We ran r2SCAN on Sc$_2$CuAg intermetallic in #123 and found that its bare intraband plasma frequency ħω_p is 4.94 eV, its energy of the lowest plasmon mode is 11.96 eV, its localized surface plasmon resonance quality factor −ε$_1$/ε$_2$ at 633 nm is 0.46, its solar energy absorption of an opaque layer is 40 %, its VLT (10 nm film) is 53 % and its energy width ΔE of the hyperbolic window is 0.00 eV.

When Pd$_8$AuAl$_2$ intermetallic in #71 is calculated with r2SCAN, the bare intraband plasma frequency ħω_p is 4.28 eV, the lowest bare plasma energy over all polarisations is 4.10 eV, the localized surface plasmon resonance quality factor −ε$_1$/ε$_2$ at 633 nm is 0.40, the solar energy absorption of an opaque layer is 35 %, the VLT (10 nm film) is 24 % and the energy width ΔE of the hyperbolic window is 0.00 eV.

We ran r2SCAN on strontium aluminum germanide (Sr$_2$Al$_3$Ge) in #25 and found that its bare intraband plasma frequency ħω_p is 2.99 eV, its lowest bare plasma energy over all polarisations is 2.82 eV, its energy of the lowest plasmon mode is 12.10 eV, its solar energy absorption of an opaque layer is 57 %, its VLT (10 nm film) is 26 % and its energy width ΔE of the hyperbolic window is 0.00 eV.

When pyrite-type CuSe$_2$ is calculated with r2SCAN, the bare intraband plasma frequency ħω_p is 3.80 eV, the energy of the lowest plasmon mode is 20.30 eV, the solar energy absorption of an opaque layer is 56 %, the VLT (10 nm film) is 45 % and the average interband ε₂ between 800 and 2500 nm is 14. When CuSe2 (phase not stated) is measured, the plasma energy is 5.4 eV (approximate, free-carrier part with interband transitions removed, reflectivity Drude-oscillator fit).

When SrNi$_6$In$_6$ intermetallic in #71 is calculated with r2SCAN, the bare intraband plasma frequency ħω_p is 3.61 eV, the lowest bare plasma energy over all polarisations is 2.59 eV, the energy of the lowest plasmon mode is 12.54 eV, the localized surface plasmon resonance quality factor −ε$_1$/ε$_2$ at 633 nm is 0.33, the solar energy absorption of an opaque layer is 38 % and the VLT (10 nm film) is 33 %.

When YNi2Zn2 in I4/mmm is calculated with r2SCAN, the bare intraband plasma frequency ħω_p is 4.40 eV, the lowest bare plasma energy over all polarisations is 2.85 eV, the energy of the lowest plasmon mode is 13.30 eV, the localized surface plasmon resonance quality factor −ε$_1$/ε$_2$ at 633 nm is 0.57, the solar energy absorption of an opaque layer is 33 % and the VLT (10 nm film) is 30 %.

When vanadium nitride (V$_4$N$_3$) in #139 is calculated with r2SCAN, the bare intraband plasma frequency ħω_p is 3.30 eV, the energy of the lowest plasmon mode is 12.41 eV, the localized surface plasmon resonance quality factor −ε$_1$/ε$_2$ at 633 nm is 0.13, the solar energy absorption of an opaque layer is 37 %, the VLT (10 nm film) is 18 % and the average interband ε₂ between 800 and 2500 nm is 45.

We ran r2SCAN on CaZn$_2$In$_2$ intermetallic in #139 and found that its bare intraband plasma frequency ħω_p is 6.39 eV, its lowest bare plasma energy over all polarisations is 6.00 eV, its energy of the lowest plasmon mode is 11.64 eV, its localized surface plasmon resonance quality factor −ε$_1$/ε$_2$ at 633 nm is 0.16, its solar energy absorption of an opaque layer is 36 % and its VLT (10 nm film) is 20 %.

When Pt$_3$Zn$_2$ intermetallic in #123 is calculated with r2SCAN, the bare intraband plasma frequency ħω_p is 6.55 eV, the lowest bare plasma energy over all polarisations is 5.71 eV, the localized surface plasmon resonance quality factor −ε$_1$/ε$_2$ at 633 nm is 0.43, the solar energy absorption of an opaque layer is 31 %, the VLT (10 nm film) is 27 % and the energy width ΔE of the hyperbolic window is 0.00 eV.

We ran r2SCAN on tantalum vanadium boride (TaVB$_4$) in #191 and found that its bare intraband plasma frequency ħω_p is 5.58 eV, its lowest bare plasma energy over all polarisations is 5.44 eV, its localized surface plasmon resonance quality factor −ε$_1$/ε$_2$ at 633 nm is 0.98, its solar energy absorption of an opaque layer is 31 %, its VLT (10 nm film) is 31 % and its energy width ΔE of the hyperbolic window is 0.00 eV.

We ran r2SCAN on scandium platinum aluminum germanide (Sc$_2$Pt$_4$AlGe) in #38 and found that its bare intraband plasma frequency ħω_p is 3.51 eV, its lowest bare plasma energy over all polarisations is 2.35 eV, its energy of the lowest plasmon mode is 12.94 eV, its solar energy absorption of an opaque layer is 49 %, its VLT (10 nm film) is 22 % and its energy width ΔE of the hyperbolic window is 0.00 eV.

We ran r2SCAN+rVV10 on copper telluride (CuTe) in #129 and found that its bare intraband plasma frequency ħω_p is 4.86 eV, its lowest bare plasma energy over all polarisations is 3.80 eV, its energy of the lowest plasmon mode is 2.49 eV, its transparency bandwidth above the plasmon resonance is 0.00 eV, its localized surface plasmon resonance quality factor −ε$_1$/ε$_2$ at 633 nm is 1.5 and its solar energy absorption of an opaque layer is 41 %.

When CaLaZn$_4$ intermetallic in #216 is calculated with r2SCAN, the bare intraband plasma frequency ħω_p is 4.28 eV, the energy of the lowest plasmon mode is 11.71 eV, the localized surface plasmon resonance quality factor −ε$_1$/ε$_2$ at 633 nm is 0.58, the solar energy absorption of an opaque layer is 29 %, the VLT (10 nm film) is 25 % and the average interband ε₂ between 800 and 2500 nm is 56.

We ran r2SCAN on YSc$_3$Al$_8$ intermetallic in #160 and found that its bare intraband plasma frequency ħω_p is 3.77 eV, its lowest bare plasma energy over all polarisations is 3.69 eV, its energy of the lowest plasmon mode is 14.93 eV, its localized surface plasmon resonance quality factor −ε$_1$/ε$_2$ at 633 nm is 0.01, its solar energy absorption of an opaque layer is 41 % and its VLT (10 nm film) is 16 %.

We ran r2SCAN on Ir9In5B4 in P-62m and found that its bare intraband plasma frequency ħω_p is 3.74 eV, its lowest bare plasma energy over all polarisations is 3.56 eV, its energy of the lowest plasmon mode is 15.52 eV, its solar energy absorption of an opaque layer is 44 %, its VLT (10 nm film) is 25 % and its energy width ΔE of the hyperbolic window is 0.00 eV.

When TaNb$_6$Pt intermetallic in #38 is calculated with r2SCAN, the bare intraband plasma frequency ħω_p is 5.00 eV, the lowest bare plasma energy over all polarisations is 4.45 eV, the energy of the lowest plasmon mode is 13.19 eV, the localized surface plasmon resonance quality factor −ε$_1$/ε$_2$ at 633 nm is 0.47, the solar energy absorption of an opaque layer is 30 % and the VLT (10 nm film) is 17 %.

We ran r2SCAN on zirconium telluride (Zr$_3$Te) in #11 and found that its bare intraband plasma frequency ħω_p is 2.53 eV, its lowest bare plasma energy over all polarisations is 1.83 eV, its energy of the lowest plasmon mode is 17.42 eV, its solar energy absorption of an opaque layer is 45 %, its VLT (10 nm film) is 23 % and its energy width ΔE of the hyperbolic window is 0.00 eV.

When LaPdZn4 in Pmma is calculated with r2SCAN, the bare intraband plasma frequency ħω_p is 4.21 eV, the lowest bare plasma energy over all polarisations is 3.60 eV, the energy of the lowest plasmon mode is 11.94 eV, the localized surface plasmon resonance quality factor −ε$_1$/ε$_2$ at 633 nm is 0.36, the solar energy absorption of an opaque layer is 35 % and the VLT (10 nm film) is 25 %.

When AsTe$_3$ in #166 is calculated with r2SCAN+rVV10, the bare intraband plasma frequency ħω_p is 10.63 eV, the lowest bare plasma energy over all polarisations is 10.36 eV, the energy of the lowest plasmon mode is 5.81 eV, the localized surface plasmon resonance quality factor −ε$_1$/ε$_2$ at 633 nm is 7.9, the solar energy absorption of an opaque layer is 4 % and the VLT (10 nm film) is 25 %.

When Sr$_3$Mg$_2$Ga$_9$ intermetallic in #71 is calculated with r2SCAN, the bare intraband plasma frequency ħω_p is 4.11 eV, the lowest bare plasma energy over all polarisations is 3.47 eV, the energy of the lowest plasmon mode is 12.86 eV, the solar energy absorption of an opaque layer is 39 %, the VLT (10 nm film) is 15 % and the energy width ΔE of the hyperbolic window is 0.00 eV.

We ran r2SCAN on Ta2C in Pnma and found that its bare intraband plasma frequency ħω_p is 2.78 eV, its lowest bare plasma energy over all polarisations is 2.49 eV, its energy of the lowest plasmon mode is 21.88 eV, its solar energy absorption of an opaque layer is 46 %, its VLT (10 nm film) is 22 % and its energy width ΔE of the hyperbolic window is 0.00 eV.

We ran r2SCAN on YMgAuGa in F-43m and found that its bare intraband plasma frequency ħω_p is 5.93 eV, its energy of the lowest plasmon mode is 12.76 eV, its localized surface plasmon resonance quality factor −ε$_1$/ε$_2$ at 633 nm is 0.04, its solar energy absorption of an opaque layer is 36 %, its VLT (10 nm film) is 20 % and its average interband ε₂ between 800 and 2500 nm is 26.

When La$_4$PCl$_5$ in #12 is calculated with r2SCAN+rVV10, the bare intraband plasma frequency ħω_p is 2.06 eV, the lowest bare plasma energy over all polarisations is 0.70 eV, the energy of the lowest plasmon mode is 10.55 eV, the localized surface plasmon resonance quality factor −ε$_1$/ε$_2$ at 633 nm is 0.18, the solar energy absorption of an opaque layer is 63 % and the VLT (10 nm film) is 71 %.

We ran r2SCAN+rVV10 on Zr$_4$Te$_5$Se in #12 and found that its bare intraband plasma frequency ħω_p is 2.52 eV, its lowest bare plasma energy over all polarisations is 1.03 eV, its energy of the lowest plasmon mode is 17.73 eV, its localized surface plasmon resonance quality factor −ε$_1$/ε$_2$ at 633 nm is 0.04, its solar energy absorption of an opaque layer is 52 % and its VLT (10 nm film) is 36 %.